Formula	Space group	Case	Theory	Remark	Result
Nb6CN2	-	(10-10) slab, roughly 9 angstroms thick, using the ordered phase's crystallographic axes, outermost niobium atoms replaced by titanium	HSE06	-	calculated band gap Eg 0.00 eV
(10-11) La2Al2Se surface	No. 166	thickness t = 14.9 Å	HSE06	-	workfunction 2.68 eV
In2CuMnS4	No. 121	Tl_In center, 1 in every 8 substituted	r2SCAN	-	maximum atom-resolved spin moment 4.265 μB
TaPd2	-	(001) film, about 12 Å thick, with Pt for the outermost Pd	PBEsol	-	DOS within ~0.2 eV of EF 0.722 states/eV per atom
CsCuCdSe2	No. 67	-	LDA	-	enthalpy of formation -0.64 eV/atom
Zr2TiPt2NiGe3	No. 44	-	MACE-MPA-0 (machine-learned potential)	-	volume per atom 18.4 Å^3/atom
Cu5Sn	No. 216	Zn_Sn center, 1 in every 4 substituted	HSE06	-	DOS within ~0.4 eV of EF 0.304 states/eV per atom
Tl2MnSiSe4	No. 121	-	r2SCAN	not the ground state	maximum atom-resolved spin moment 4.459 μB